Computed values

formula; space group; method; remark; piezoelectric modulus e34 [C m⁻²]; piezoelectric modulus e36 [C m⁻²]
BiVO4; C2; DFT (r2SCAN); signs depend on the cell's orientation; 0.96; -0.35